Compound & Symmetry & Theory & Result \\
\hline
BCFeV & Cmcm, #63 & r²SCAN & E_hull (compound itself excluded from the hull) 67 meV per atom; total density of states (TDOS) at EF 0.36 per eV per atom \\
CaIrSi & P4/nmm, #129 & GGA-PBE & net magnetic moment μ 0.00 Bohr magnetons per atom \\